## an extra Cu atom in amorphous SiO2 with one OH group to six Si, charge +1, mean over cells' lowest sites
DFT (r2SCAN) results
remark: the glass is a bond-switching model
Bader partial charge of copper: 0.75 e
total spin moment M<sub>tot</sub>: 0 Bohr magnetons

## interstitial Cu in amorphous MgAl<sub>2</sub>O<sub>4</sub>, charge +1 e, most stable site in each amorphous cell, cell-averaged
DFT (r2SCAN) results
remark: a learned potential made the glass
Bader partial charge of copper: 0.63 e
total spin moment M<sub>tot</sub>: 0 Bohr magnetons

## interstitial Cu in amorphous Ge<sub>2</sub>As<sub>3</sub>Se<sub>5</sub>, charge q = +1, average of all cells
DFT (r2SCAN) results
remark: a learned potential made the glass
Bader charge of Cu at the migration saddle point: 0.44 e
total spin moment at the transition state (TS) of the hop: 0 Bohr magnetons
d<sub>min</sub>(Cu–X), X = any atom, migration saddle point: 2.38 angstrom
E<sub>strain</sub> of the glass (transition state of migration): 0.43 eV

## cuprite (copper(I) oxide), nitrogen–vacancy complex (NO–VO), charge state -1
DFT (r2SCAN) results
remark: the vacancy's electrons may be shared out unevenly
⟨q<sub>Bader</sub>⟩ over 3 Cu atoms at 1.9 Å from the defect centre: 0.24 e
⟨q<sub>Bader</sub>⟩ over 3 Cu atoms at 2.1 Å from the defect centre: 0.49 e
atoms-in-molecules (AIM) charge of one copper atom 3.3 Å from the defect's center: 0.22 e
⟨q<sub>Bader</sub>⟩ over 3 O atoms at 3.3 Å from the defect centre: -1.11 e
q<sub>Bader</sub>(Cu) for one atom 3.6 Å from the defect center (lower of 2 distinct values at this distance): 0.48 e
q<sub>Bader</sub>(Cu) at 3.6 Å from the defect centre (mean of 3 atoms, higher-valued of 2 distinct sets there): 0.55 e

## an extra Cu atom in organosilicate glass (SiCOH) with CH2 as a quarter of its bridges, charge 0, mean over cells
DFT (r2SCAN) results
remark: the glass is a bond-switching model
Bader charge of Cu in the initial state of the migration: 0.64 e
total magnetisation at the starting point of the migration path: 1 Bohr magnetons
nearest-neighbour distance of Cu in the initial state of migration: 1.50 angstrom
E<sub>strain</sub> of the glass (initial state of migration): 4.73 eV

## Cu adatom on a free-standing 1H-NbS<sub>2</sub> monolayer containing a single top-layer S vacancy, adsorption site on approach from below
rev-vdW-DF2 results
Bader partial charge of copper: 0.43 e
local magnetic moment on the Cu atom from Hirshfeld partitioning: 0.00 Bohr magnetons
total spin moment M<sub>tot</sub>: 0 Bohr magnetons
nearest-neighbor Cu–S distance: 2.20 angstrom
nearest-neighbor Cu–Nb distance: 2.82 angstrom

## bare Cu(111), surface Cu atom (bonded to 9 Cu, and to F of the adsorbate; 0.1 Å above the adsorbate-free surface's top heavy atom; one of 6 alike) beside intact adsorbed IF5, coverage 1.14 per nm²
r2SCAN on r2SCAN+rVV10 geometries results
remark: partly dissociated, with a bond stretched by over 18%
Q<sub>Bader</sub> of Cu (ground state): 0.18 e
Bader charge of Cu with the core hole (hole charge included): 0.68 e
max–min spread in initial-state Cu 2p3/2 chemical shifts among like atoms: 0.10 eV

## Cu adatom on free-standing O-doped 1H-MoSe<sub>2</sub> monolayer (one upper-face Se replaced by O), landing site when arriving from above
r2SCAN+rVV10 results
Bader partial charge of copper: 0.41 e
local magnetic moment on the Cu atom from Hirshfeld partitioning: 0.31 Bohr magnetons
total spin moment M<sub>tot</sub>: 1 Bohr magnetons
nearest-neighbor Cu–O distance: 2.01 angstrom
nearest-neighbor Cu–Se distance: 2.41 angstrom
nearest-neighbor Cu–Mo distance: 2.71 angstrom

## interstitial Cu in amorphous Si<sub>4</sub>O<sub>5</sub>N<sub>2</sub>, charge +1 e, most stable site in each amorphous cell, cell-averaged
DFT (r2SCAN) results
remark: a learned potential made the glass
Bader partial charge of copper: 0.61 e
total spin moment M<sub>tot</sub>: 0 Bohr magnetons

## interstitial Cu in amorphous WO<sub>3</sub>, charge q = +2, average of all cells
DFT (r2SCAN) results
remark: a learned potential made the glass
Bader charge of Cu at the migration saddle point: 1.30 e
total spin moment at the transition state (TS) of the hop: 1 Bohr magnetons
d<sub>min</sub>(Cu–X), X = any atom, migration saddle point: 1.81 angstrom
E<sub>strain</sub> of the glass (transition state of migration): 1.75 eV

## WN (space group Pm-3m), Cu migration by the interstitial mechanism
DFT (r2SCAN) results
QTAIM (Bader) net atomic charge of Cu at the saddle point: -0.40 e
μ(Cu) at the transition state: 0.0 Bohr magnetons
transition-state relaxation volume: 14.5 Å^3
d<sub>min</sub>(Cu-W) at the TS: 2.32 angstrom
d<sub>min</sub>(Cu-N) at the TS: 2.88 angstrom

## Cu on free-standing pristine 1L 1H-WSe<sub>2</sub> under +2% biaxial strain (tensile), at its final position after adsorption
r2SCAN+rVV10 results
Bader partial charge of copper: 0.34 e
local magnetic moment on the Cu atom from Hirshfeld partitioning: 0.22 Bohr magnetons
total spin moment M<sub>tot</sub>: 1 Bohr magnetons
nearest-neighbor Cu–Se distance: 2.33 angstrom
nearest-neighbor Cu–W distance: 2.78 angstrom

## diniobium nitride (space group P-31m, No. 162), vacancy-mediated copper diffusion, Nb-site substitutional–vacancy pair, vacancy also on the Nb site
DFT (r2SCAN) results
Bader charge on Cu in the most stable configuration: 0.13 e
magnetic moment of Cu in the lowest-energy state: 0.0 Bohr magnetons
ground-state relaxation volume: -6.9 Å^3
minimum Cu-N distance in the ground state: 2.13 angstrom

## ditantalum nitride (space group P-31m, No. 162), copper in an interstitial position (Cu<sub>i</sub>)
DFT (r2SCAN) results
partial charge on copper from Bader analysis: -0.99 e
atomic magnetic moment of copper: 0.0 Bohr magnetons
defect relaxation volume: 11.3 Å^3
shortest Cu-Ta interatomic distance: 2.35 angstrom
shortest Cu-N interatomic distance: 2.55 angstrom

## Cu on free-standing pristine 1L 1H-MoS<sub>2</sub> under +6% biaxial strain (tensile), at its final position after adsorption
r2SCAN+rVV10 results
Bader partial charge of copper: 0.58 e
nearest-neighbor Cu–S distance: 2.24 angstrom
nearest-neighbor Cu–Mo distance: 2.60 angstrom

## tungsten carbide (space group P-6m2, No. 187), vacancy-mediated copper diffusion, C-site substitutional–vacancy pair, vacancy also on the C site
DFT (r2SCAN) results
Bader charge on Cu in the most stable configuration: -0.57 e
magnetic moment of Cu in the lowest-energy state: 0.0 Bohr magnetons
ground-state relaxation volume: 8.4 Å^3
minimum Cu-W distance in the ground state: 2.30 angstrom
minimum Cu-C distance in the ground state: 2.84 angstrom

## interstitial Cu in amorphous LaAlO<sub>3</sub>, charge -1 e, most stable site in each amorphous cell, cell-averaged
DFT (r2SCAN) results
remark: a learned potential made the glass
Bader partial charge of copper: -0.59 e
total spin moment M<sub>tot</sub>: 0 Bohr magnetons

## zinc oxide (space group P6<sub>3</sub>mc, No. 186), interstitial copper atom at an I₁-type stacking fault on (0001), charge state +1
DFT (r2SCAN) results
net atomic charge of Cu from Bader analysis, lowest-energy site in the fault: 0.59 e
shortest interatomic distance from Cu at its lowest-energy position in the fault: 1.799 angstrom
Bader charge on Cu in the bulk-like region far from the fault: 0.58 e
distance between Cu and its closest neighboring atom, far from the fault: 1.788 angstrom

## interstitial Cu in amorphous La<sub>2</sub>Si<sub>2</sub>O<sub>7</sub>, charge q = 0, average of all cells
DFT (r2SCAN) results
remark: a learned potential made the glass
Bader charge of Cu at the migration saddle point: 0.21 e
total spin moment at the transition state (TS) of the hop: 1 Bohr magnetons
d<sub>min</sub>(Cu–X), X = any atom, migration saddle point: 1.98 angstrom
E<sub>strain</sub> of the glass (transition state of migration): 1.16 eV

## Ti2AlC (space group P63/mmc), Cu on C's site
DFT (r2SCAN) results
partial charge on copper from Bader analysis: -1.34 e
atomic magnetic moment of copper: 0.0 Bohr magnetons
defect relaxation volume: 13.4 Å^3
shortest Cu-Ti interatomic distance: 2.33 angstrom

## one copper atom on free-standing graphene with a six-atom hole (one ring) whose 6 rim atoms are replaced by nitrogen, at its final position after adsorption
r2SCAN+rVV10 results
Bader partial charge of copper: 0.75 e
local magnetic moment on the Cu atom from Hirshfeld partitioning: 0.00 Bohr magnetons
total spin moment M<sub>tot</sub>: 0 Bohr magnetons
nearest-neighbor Cu–N distance: 2.01 angstrom

## W2C (space group P-31m), Cu migration by the vacancy mechanism, on W's site, paired with a vacancy of W
DFT (r2SCAN) results
QTAIM (Bader) net atomic charge of Cu at the saddle point: 0.18 e
μ(Cu) at the transition state: 0.0 Bohr magnetons
transition-state relaxation volume: -5.9 Å^3
d<sub>min</sub>(Cu-C) at the TS: 2.12 angstrom
d<sub>min</sub>(Cu-W) at the TS: 2.64 angstrom

## interstitial Cu in amorphous SrTiO<sub>3</sub>, charge q = +1, average of all cells
DFT (r2SCAN) results
remark: a learned potential made the glass
Bader charge of Cu in the initial state of the migration: 0.58 e
total magnetisation at the starting point of the migration path: 0 Bohr magnetons
nearest-neighbour distance of Cu in the initial state of migration: 1.79 angstrom
E<sub>strain</sub> of the glass (initial state of migration): 0.83 eV

## interstitial Cu in amorphous Ta<sub>3</sub>N<sub>5</sub>, charge q = +2, average of all cells
DFT (r2SCAN) results
remark: a learned potential made the glass
Bader charge of Cu in the initial state of the migration: 0.96 e
total magnetisation at the starting point of the migration path: 1 Bohr magnetons
nearest-neighbour distance of Cu in the initial state of migration: 2.00 angstrom
E<sub>strain</sub> of the glass (initial state of migration): 1.45 eV